Simulation summary

Crystal & System & Theory & Remark & Average interatomic distance in the bonds that stretch [Å] \\
\hline
α-cristobalite SiO2(101) surface with 4.9 single silanol groups per nm² & band of the Si-O stretch of O bonded to Hf and Si (mixed with the Hf-O stretch of O bonded to Hf and Si; one mode per cell) at the reacting site after the step O-Hf(C5H5)(NMe2)(OH)* + H2O → O-Hf(C5H5)(OH)2* + HNMe2 (earlier: HfCp(NMe2)3 binds at O-H and loses NMe2 as HNMe2, then H2O replaces the grafted group's NMe2 with OH, releasing HNMe2), 1.6 nm² cell & rev-vdW-DF2 & the product may have lower forms & 1.611 \\